Calculated properties

gaseous ZrF2(NH2), name: amidodifluorozirconium; G0W0@ωB97X-D3(BJ)//ωB97X-D3(BJ) (remark: not checked against measurements); vertical ionization energy from occupied level 7 (counted from the HOMO, degenerate levels as one): 15.5 eV; vertical ionization energy from occupied level 8 (counted from the HOMO, degenerate levels as one): 16.8 eV; vertical ionization energy from occupied level 9 (counted from the HOMO, degenerate levels as one): 26.3 eV; vertical ionization energy from occupied level 10 (counted from the HOMO, degenerate levels as one): 33.9 eV; vertical ionization energy from occupied level 11 (counted from the HOMO, degenerate levels as one): 35.0 eV; vertical ionization energy from occupied level 12 (counted from the HOMO, degenerate levels as one): 37.0 eV
gaseous MoPhF5, name: pentafluoro(phenyl)molybdenum; G0W0@ωB97X-D3(BJ)//ωB97X-D3(BJ) (remark: not checked against measurements); vertical ionization energy from occupied level 7 (counted from the HOMO, degenerate levels as one): 14.1 eV; vertical ionization energy from occupied level 8 (counted from the HOMO, degenerate levels as one): 14.5 eV; vertical ionization energy from occupied level 9 (counted from the HOMO, degenerate levels as one): 15.0 eV; vertical ionization energy from occupied level 10 (counted from the HOMO, degenerate levels as one): 15.0 eV; vertical ionization energy from occupied level 11 (counted from the HOMO, degenerate levels as one): 15.3 eV; vertical ionization energy from occupied level 12 (counted from the HOMO, degenerate levels as one): 15.5 eV
gaseous Co(acac)(C4H6), name: (acetylacetonato)(butadiene)cobalt; G0W0@ωB97X-D3(BJ)//ωB97X-D3(BJ) (remark: not checked against measurements; spin-contaminated); vertical ionization energy from occupied level 7 (counted from the HOMO, degenerate levels as one): 9.5 eV; vertical ionization energy from occupied level 8 (counted from the HOMO, degenerate levels as one): 9.5 eV; vertical ionization energy from occupied level 9 (counted from the HOMO, degenerate levels as one): 9.8 eV; vertical ionization energy from occupied level 10 (counted from the HOMO, degenerate levels as one): 9.8 eV; vertical ionization energy from occupied level 11 (counted from the HOMO, degenerate levels as one): 9.9 eV; vertical ionization energy from occupied level 12 (counted from the HOMO, degenerate levels as one): 10.7 eV
gaseous PdCl, name: palladium monochloride; G0W0@ωB97X-D3(BJ)//ωB97X-D3(BJ) (remark: not checked against measurements); vertical ionization energy from occupied level 7 (counted from the HOMO, degenerate levels as one): 12.1 eV; vertical ionization energy from occupied level 8 (counted from the HOMO, degenerate levels as one): 13.2 eV; vertical ionization energy from occupied level 9 (counted from the HOMO, degenerate levels as one): 23.2 eV
gaseous B(OiPr)2, name: diisopropoxoboron; G0W0@ωB97X-D3(BJ)//ωB97X-D3(BJ) (remark: not checked against measurements); vertical ionization energy from occupied level 7 (counted from the HOMO, degenerate levels as one): 13.2 eV; vertical ionization energy from occupied level 8 (counted from the HOMO, degenerate levels as one): 13.3 eV; vertical ionization energy from occupied level 9 (counted from the HOMO, degenerate levels as one): 14.0 eV; vertical ionization energy from occupied level 10 (counted from the HOMO, degenerate levels as one): 14.0 eV; vertical ionization energy from occupied level 11 (counted from the HOMO, degenerate levels as one): 14.1 eV; vertical ionization energy from occupied level 12 (counted from the HOMO, degenerate levels as one): 14.3 eV
gaseous WHF, name: fluorohydridotungsten; G0W0@ωB97X-D3(BJ)//ωB97X-D3(BJ) (remark: not checked against measurements); vertical ionization energy from occupied level 7 (counted from the HOMO, degenerate levels as one): 15.0 eV; vertical ionization energy from occupied level 8 (counted from the HOMO, degenerate levels as one): 15.6 eV; vertical ionization energy from occupied level 9 (counted from the HOMO, degenerate levels as one): 35.5 eV
gaseous NbF5(C2H4), name: (ethylene)pentafluoroniobium; G0W0@ωB97X-D3(BJ)//ωB97X-D3(BJ) (remark: not checked against measurements); vertical ionization energy from occupied level 7 (counted from the HOMO, degenerate levels as one): 16.1 eV; vertical ionization energy from occupied level 8 (counted from the HOMO, degenerate levels as one): 16.6 eV; vertical ionization energy from occupied level 9 (counted from the HOMO, degenerate levels as one): 17.0 eV; vertical ionization energy from occupied level 10 (counted from the HOMO, degenerate levels as one): 17.1 eV; vertical ionization energy from occupied level 11 (counted from the HOMO, degenerate levels as one): 17.6 eV; vertical ionization energy from occupied level 12 (counted from the HOMO, degenerate levels as one): 17.7 eV
gaseous WCl2(NH2), name: amidodichlorotungsten; G0W0@ωB97X-D3(BJ)//ωB97X-D3(BJ) (remark: not checked against measurements); vertical ionization energy from occupied level 7 (counted from the HOMO, degenerate levels as one): 12.1 eV; vertical ionization energy from occupied level 8 (counted from the HOMO, degenerate levels as one): 12.6 eV; vertical ionization energy from occupied level 9 (counted from the HOMO, degenerate levels as one): 13.0 eV; vertical ionization energy from occupied level 10 (counted from the HOMO, degenerate levels as one): 13.3 eV; vertical ionization energy from occupied level 11 (counted from the HOMO, degenerate levels as one): 13.7 eV; vertical ionization energy from occupied level 12 (counted from the HOMO, degenerate levels as one): 15.0 eV
gaseous PH2(NEtMe), name: (ethylmethylamino)phosphine; G0W0@ωB97X-D3(BJ)//ωB97X-D3(BJ); vertical ionization energy from occupied level 7 (counted from the HOMO, degenerate levels as one): 14.2 eV; vertical ionization energy from occupied level 8 (counted from the HOMO, degenerate levels as one): 14.6 eV; vertical ionization energy from occupied level 9 (counted from the HOMO, degenerate levels as one): 15.2 eV; vertical ionization energy from occupied level 10 (counted from the HOMO, degenerate levels as one): 16.2 eV; vertical ionization energy from occupied level 11 (counted from the HOMO, degenerate levels as one): 18.8 eV
gaseous Co(NO), name: nitrosylcobalt; G0W0@ωB97X-D3(BJ)//ωB97X-D3(BJ) (remark: not checked against measurements; a ground state's spin is unsure; spin-contaminated; lacks the spin-orbit correction); vertical ionization energy from occupied level 7 (counted from the HOMO, degenerate levels as one): 10.4 eV; vertical ionization energy from occupied level 8 (counted from the HOMO, degenerate levels as one): 10.6 eV; vertical ionization energy from occupied level 9 (counted from the HOMO, degenerate levels as one): 11.1 eV; vertical ionization energy from occupied level 10 (counted from the HOMO, degenerate levels as one): 11.4 eV; vertical ionization energy from occupied level 11 (counted from the HOMO, degenerate levels as one): 14.0 eV; vertical ionization energy from occupied level 12 (counted from the HOMO, degenerate levels as one): 15.6 eV
gaseous WO2(NEtMe)2, name: bis(ethylmethylamido)dioxotungsten; G0W0@ωB97X-D3(BJ)//ωB97X-D3(BJ) (remark: not checked against measurements); vertical ionization energy from occupied level 7 (counted from the HOMO, degenerate levels as one): 12.3 eV; vertical ionization energy from occupied level 8 (counted from the HOMO, degenerate levels as one): 12.6 eV; vertical ionization energy from occupied level 9 (counted from the HOMO, degenerate levels as one): 12.7 eV; vertical ionization energy from occupied level 10 (counted from the HOMO, degenerate levels as one): 12.9 eV; vertical ionization energy from occupied level 11 (counted from the HOMO, degenerate levels as one): 13.4 eV; vertical ionization energy from occupied level 12 (counted from the HOMO, degenerate levels as one): 13.6 eV
gaseous dmp, name: 3-dimethylaminopropyl radical; G0W0@ωB97X-D3(BJ)//ωB97X-D3(BJ) (remark: not checked against measurements); vertical ionization energy from occupied level 7 (counted from the HOMO, degenerate levels as one): 13.8 eV; vertical ionization energy from occupied level 8 (counted from the HOMO, degenerate levels as one): 14.4 eV; vertical ionization energy from occupied level 9 (counted from the HOMO, degenerate levels as one): 14.9 eV; vertical ionization energy from occupied level 10 (counted from the HOMO, degenerate levels as one): 15.7 eV; vertical ionization energy from occupied level 11 (counted from the HOMO, degenerate levels as one): 16.3 eV; vertical ionization energy from occupied level 12 (counted from the HOMO, degenerate levels as one): 16.3 eV
gaseous OCH2CF3, name: 2,2,2-trifluoroethoxyl radical; G0W0@ωB97X-D3(BJ)//ωB97X-D3(BJ) (remark: not checked against measurements); vertical ionization energy from occupied level 7 (counted from the HOMO, degenerate levels as one): 16.0 eV; vertical ionization energy from occupied level 8 (counted from the HOMO, degenerate levels as one): 16.4 eV; vertical ionization energy from occupied level 9 (counted from the HOMO, degenerate levels as one): 16.8 eV; vertical ionization energy from occupied level 10 (counted from the HOMO, degenerate levels as one): 16.8 eV; vertical ionization energy from occupied level 11 (counted from the HOMO, degenerate levels as one): 17.2 eV; vertical ionization energy from occupied level 12 (counted from the HOMO, degenerate levels as one): 17.3 eV
gaseous FeS2, name: iron disulfide; G0W0@ωB97X-D3(BJ)//ωB97X-D3(BJ) (remark: not checked against measurements; a ground state's spin is unsure; spin-contaminated); vertical ionization energy from occupied level 7 (counted from the HOMO, degenerate levels as one): 11.5 eV; vertical ionization energy from occupied level 8 (counted from the HOMO, degenerate levels as one): 12.4 eV; vertical ionization energy from occupied level 9 (counted from the HOMO, degenerate levels as one): 12.4 eV; vertical ionization energy from occupied level 10 (counted from the HOMO, degenerate levels as one): 13.4 eV; vertical ionization energy from occupied level 11 (counted from the HOMO, degenerate levels as one): 13.8 eV; vertical ionization energy from occupied level 12 (counted from the HOMO, degenerate levels as one): 14.2 eV
gaseous PdCp(allyl), name: (allyl)(cyclopentadienyl)palladium; G0W0@ωB97X-D3(BJ)//ωB97X-D3(BJ) (remark: not checked against measurements); vertical ionization energy from occupied level 7 (counted from the HOMO, degenerate levels as one): 10.9 eV; vertical ionization energy from occupied level 8 (counted from the HOMO, degenerate levels as one): 11.3 eV; vertical ionization energy from occupied level 9 (counted from the HOMO, degenerate levels as one): 12.7 eV; vertical ionization energy from occupied level 10 (counted from the HOMO, degenerate levels as one): 13.1 eV; vertical ionization energy from occupied level 11 (counted from the HOMO, degenerate levels as one): 13.4 eV; vertical ionization energy from occupied level 12 (counted from the HOMO, degenerate levels as one): 13.6 eV
gaseous BH2Ph, name: phenylborane; G0W0@ωB97X-D3(BJ)//ωB97X-D3(BJ); vertical ionization energy from occupied level 7 (counted from the HOMO, degenerate levels as one): 14.7 eV; vertical ionization energy from occupied level 8 (counted from the HOMO, degenerate levels as one): 15.3 eV; vertical ionization energy from occupied level 9 (counted from the HOMO, degenerate levels as one): 15.5 eV; vertical ionization energy from occupied level 10 (counted from the HOMO, degenerate levels as one): 16.5 eV; vertical ionization energy from occupied level 11 (counted from the HOMO, degenerate levels as one): 17.8 eV; vertical ionization energy from occupied level 12 (counted from the HOMO, degenerate levels as one): 19.8 eV
gaseous SiCl(OH)2, name: chlorodihydroxosilicon; G0W0@ωB97X-D3(BJ)//ωB97X-D3(BJ) (remark: not checked against measurements); vertical ionization energy from occupied level 7 (counted from the HOMO, degenerate levels as one): 13.5 eV; vertical ionization energy from occupied level 8 (counted from the HOMO, degenerate levels as one): 14.0 eV; vertical ionization energy from occupied level 9 (counted from the HOMO, degenerate levels as one): 14.4 eV; vertical ionization energy from occupied level 10 (counted from the HOMO, degenerate levels as one): 14.5 eV; vertical ionization energy from occupied level 11 (counted from the HOMO, degenerate levels as one): 15.9 eV; vertical ionization energy from occupied level 12 (counted from the HOMO, degenerate levels as one): 16.3 eV
gaseous B(OiPr)3, name: triisopropoxyborane; G0W0@ωB97X-D3(BJ)//ωB97X-D3(BJ); vertical ionization energy from occupied level 7 (counted from the HOMO, degenerate levels as one): 13.1 eV; vertical ionization energy from occupied level 8 (counted from the HOMO, degenerate levels as one): 13.8 eV; vertical ionization energy from occupied level 9 (counted from the HOMO, degenerate levels as one): 13.9 eV; vertical ionization energy from occupied level 10 (counted from the HOMO, degenerate levels as one): 14.9 eV; vertical ionization energy from occupied level 11 (counted from the HOMO, degenerate levels as one): 15.1 eV; vertical ionization energy from occupied level 12 (counted from the HOMO, degenerate levels as one): 15.5 eV
gaseous Al(CF3)Cl, name: chloro(trifluoromethyl)aluminium; G0W0@ωB97X-D3(BJ)//ωB97X-D3(BJ) (remark: not checked against measurements); vertical ionization energy from occupied level 7 (counted from the HOMO, degenerate levels as one): 14.7 eV; vertical ionization energy from occupied level 8 (counted from the HOMO, degenerate levels as one): 15.1 eV; vertical ionization energy from occupied level 9 (counted from the HOMO, degenerate levels as one): 15.1 eV; vertical ionization energy from occupied level 10 (counted from the HOMO, degenerate levels as one): 15.6 eV; vertical ionization energy from occupied level 11 (counted from the HOMO, degenerate levels as one): 15.6 eV; vertical ionization energy from occupied level 12 (counted from the HOMO, degenerate levels as one): 16.7 eV
gaseous Ta(OEt)4, name: tetraethoxotantalum; G0W0@ωB97X-D3(BJ)//ωB97X-D3(BJ) (remark: not checked against measurements); vertical ionization energy from occupied level 7 (counted from the HOMO, degenerate levels as one): 13.2 eV; vertical ionization energy from occupied level 8 (counted from the HOMO, degenerate levels as one): 13.5 eV; vertical ionization energy from occupied level 9 (counted from the HOMO, degenerate levels as one): 14.1 eV; vertical ionization energy from occupied level 10 (counted from the HOMO, degenerate levels as one): 14.4 eV; vertical ionization energy from occupied level 11 (counted from the HOMO, degenerate levels as one): 15.4 eV; vertical ionization energy from occupied level 12 (counted from the HOMO, degenerate levels as one): 15.9 eV
gaseous Pt(allyl)2, name: bis(allyl)platinum; G0W0@ωB97X-D3(BJ)//ωB97X-D3(BJ) (remark: not checked against measurements); vertical ionization energy from occupied level 7 (counted from the HOMO, degenerate levels as one): 12.3 eV; vertical ionization energy from occupied level 8 (counted from the HOMO, degenerate levels as one): 13.4 eV; vertical ionization energy from occupied level 9 (counted from the HOMO, degenerate levels as one): 14.0 eV; vertical ionization energy from occupied level 10 (counted from the HOMO, degenerate levels as one): 14.7 eV; vertical ionization energy from occupied level 11 (counted from the HOMO, degenerate levels as one): 16.2 eV; vertical ionization energy from occupied level 12 (counted from the HOMO, degenerate levels as one): 16.6 eV
gaseous RuCp(CO)2, name: dicarbonyl(cyclopentadienyl)ruthenium; G0W0@ωB97X-D3(BJ)//ωB97X-D3(BJ) (remark: not checked against measurements); vertical ionization energy from occupied level 7 (counted from the HOMO, degenerate levels as one): 9.9 eV; vertical ionization energy from occupied level 8 (counted from the HOMO, degenerate levels as one): 10.1 eV; vertical ionization energy from occupied level 9 (counted from the HOMO, degenerate levels as one): 10.7 eV; vertical ionization energy from occupied level 10 (counted from the HOMO, degenerate levels as one): 13.3 eV; vertical ionization energy from occupied level 11 (counted from the HOMO, degenerate levels as one): 13.6 eV; vertical ionization energy from occupied level 12 (counted from the HOMO, degenerate levels as one): 14.1 eV
gaseous Fe(CO)3(py), name: tricarbonyl(pyridine)iron; G0W0@ωB97X-D3(BJ)//ωB97X-D3(BJ) (remark: not checked against measurements); vertical ionization energy from occupied level 7 (counted from the HOMO, degenerate levels as one): 11.6 eV; vertical ionization energy from occupied level 8 (counted from the HOMO, degenerate levels as one): 12.1 eV; vertical ionization energy from occupied level 9 (counted from the HOMO, degenerate levels as one): 12.2 eV; vertical ionization energy from occupied level 10 (counted from the HOMO, degenerate levels as one): 13.4 eV; vertical ionization energy from occupied level 11 (counted from the HOMO, degenerate levels as one): 13.7 eV; vertical ionization energy from occupied level 12 (counted from the HOMO, degenerate levels as one): 14.0 eV
gaseous SnMe2(vinyl), name: dimethyl(vinyl)tin; G0W0@ωB97X-D3(BJ)//ωB97X-D3(BJ) (remark: not checked against measurements); vertical ionization energy from occupied level 7 (counted from the HOMO, degenerate levels as one): 14.2 eV; vertical ionization energy from occupied level 8 (counted from the HOMO, degenerate levels as one): 14.5 eV; vertical ionization energy from occupied level 9 (counted from the HOMO, degenerate levels as one): 14.8 eV; vertical ionization energy from occupied level 10 (counted from the HOMO, degenerate levels as one): 15.7 eV; vertical ionization energy from occupied level 11 (counted from the HOMO, degenerate levels as one): 18.7 eV; vertical ionization energy from occupied level 12 (counted from the HOMO, degenerate levels as one): 22.0 eV
gaseous YCl2(SMe), name: dichloro(methanethiolato)yttrium; G0W0@ωB97X-D3(BJ)//ωB97X-D3(BJ) (remark: not checked against measurements); vertical ionization energy from occupied level 7 (counted from the HOMO, degenerate levels as one): 12.9 eV; vertical ionization energy from occupied level 8 (counted from the HOMO, degenerate levels as one): 15.4 eV; vertical ionization energy from occupied level 9 (counted from the HOMO, degenerate levels as one): 20.0 eV; vertical ionization energy from occupied level 10 (counted from the HOMO, degenerate levels as one): 24.0 eV; vertical ionization energy from occupied level 11 (counted from the HOMO, degenerate levels as one): 24.2 eV; vertical ionization energy from occupied level 12 (counted from the HOMO, degenerate levels as one): 33.7 eV
gaseous ReO3(NH2), name: amidotrioxorhenium; G0W0@ωB97X-D3(BJ)//ωB97X-D3(BJ) (remark: not checked against measurements); vertical ionization energy from occupied level 7 (counted from the HOMO, degenerate levels as one): 15.1 eV; vertical ionization energy from occupied level 8 (counted from the HOMO, degenerate levels as one): 15.7 eV; vertical ionization energy from occupied level 9 (counted from the HOMO, degenerate levels as one): 16.6 eV; vertical ionization energy from occupied level 10 (counted from the HOMO, degenerate levels as one): 18.5 eV; vertical ionization energy from occupied level 11 (counted from the HOMO, degenerate levels as one): 28.0 eV; vertical ionization energy from occupied level 12 (counted from the HOMO, degenerate levels as one): 29.1 eV
gaseous GeF3I, name: trifluoroiodogermane; G0W0@ωB97X-D3(BJ)//ωB97X-D3(BJ); vertical ionization energy from occupied level 7 (counted from the HOMO, degenerate levels as one): 20.0 eV
gaseous BCl3(PMe3), name: trichloro(trimethylphosphine)boron; G0W0@ωB97X-D3(BJ)//ωB97X-D3(BJ); vertical ionization energy from occupied level 7 (counted from the HOMO, degenerate levels as one): 13.8 eV; vertical ionization energy from occupied level 8 (counted from the HOMO, degenerate levels as one): 14.8 eV; vertical ionization energy from occupied level 9 (counted from the HOMO, degenerate levels as one): 15.4 eV; vertical ionization energy from occupied level 10 (counted from the HOMO, degenerate levels as one): 15.9 eV; vertical ionization energy from occupied level 11 (counted from the HOMO, degenerate levels as one): 16.1 eV; vertical ionization energy from occupied level 12 (counted from the HOMO, degenerate levels as one): 16.8 eV
gaseous AlMePh, name: methyl(phenyl)aluminium; G0W0@ωB97X-D3(BJ)//ωB97X-D3(BJ) (remark: not checked against measurements); vertical ionization energy from occupied level 7 (counted from the HOMO, degenerate levels as one): 12.4 eV; vertical ionization energy from occupied level 8 (counted from the HOMO, degenerate levels as one): 12.5 eV; vertical ionization energy from occupied level 9 (counted from the HOMO, degenerate levels as one): 13.8 eV; vertical ionization energy from occupied level 10 (counted from the HOMO, degenerate levels as one): 14.0 eV; vertical ionization energy from occupied level 11 (counted from the HOMO, degenerate levels as one): 14.4 eV; vertical ionization energy from occupied level 12 (counted from the HOMO, degenerate levels as one): 14.8 eV
gaseous TaI5, name: tantalum pentaiodide; G0W0@ωB97X-D3(BJ)//ωB97X-D3(BJ) (remark: not checked against measurements); vertical ionization energy from occupied level 7 (counted from the HOMO, degenerate levels as one): 11.7 eV; vertical ionization energy from occupied level 8 (counted from the HOMO, degenerate levels as one): 11.8 eV; vertical ionization energy from occupied level 9 (counted from the HOMO, degenerate levels as one): 13.0 eV; vertical ionization energy from occupied level 10 (counted from the HOMO, degenerate levels as one): 20.9 eV; vertical ionization energy from occupied level 11 (counted from the HOMO, degenerate levels as one): 21.7 eV
gaseous Rh(MeCp)(C4H6), name: (butadiene)(methylcyclopentadienyl)rhodium; G0W0@ωB97X-D3(BJ)//ωB97X-D3(BJ) (remark: not checked against measurements); vertical ionization energy from occupied level 7 (counted from the HOMO, degenerate levels as one): 11.2 eV; vertical ionization energy from occupied level 8 (counted from the HOMO, degenerate levels as one): 12.5 eV; vertical ionization energy from occupied level 9 (counted from the HOMO, degenerate levels as one): 12.8 eV; vertical ionization energy from occupied level 10 (counted from the HOMO, degenerate levels as one): 13.3 eV; vertical ionization energy from occupied level 11 (counted from the HOMO, degenerate levels as one): 13.8 eV; vertical ionization energy from occupied level 12 (counted from the HOMO, degenerate levels as one): 14.6 eV
gaseous LaOCl, name: chlorooxolanthanum; G0W0@ωB97X-D3(BJ)//ωB97X-D3(BJ) (remark: not checked against measurements); vertical ionization energy from occupied level 7 (counted from the HOMO, degenerate levels as one): 22.6 eV; vertical ionization energy from occupied level 8 (counted from the HOMO, degenerate levels as one): 25.9 eV; vertical ionization energy from occupied level 9 (counted from the HOMO, degenerate levels as one): 26.0 eV; vertical ionization energy from occupied level 10 (counted from the HOMO, degenerate levels as one): 28.5 eV